{"compound": "ZrMn3Sb8", "space_group": "No. 148", "method": "r²SCAN", "largest atomic moment [μB]": 3.66, "magnetisation [T]": 0.35, "size of the spin polarisation at Fermi level [%]": 26, "lead of parallel spins over the best other order [meV per magnetic atom]": 9}
{"compound": "La2Co2S5", "space_group": "R-3m", "method": "r2SCAN+rVV10", "largest atomic moment [μB]": 2.26, "magnetisation [T]": 0.00, "lead of parallel spins over the best other order [meV per magnetic atom]": -212}